With DFT-r2SCAN, we obtain for the 155Gd Mössbauer effect in orthorhombic Gd₅Y₃O₁₂ (space group #24) a mean isomer shift δ with respect to a source in SmPd₃ of 0.49 mm/s.